Computed values

ferroelectric orthorhombic HfO2, magnesium-fluorine pair (Mg(Hf)–F(O)) / DFT (r2SCAN) / binding energy Eb (> 0 is attractive) for (F(O)-Mg(Hf))[−1] from F(O)[+1] + Mg(Hf)[−2]: 0.90 eV / binding energy Eb (> 0 is attractive) for (F(O)-Mg(Hf))[−3] from F(O)[−1] + Mg(Hf)[−2]: 0.39 eV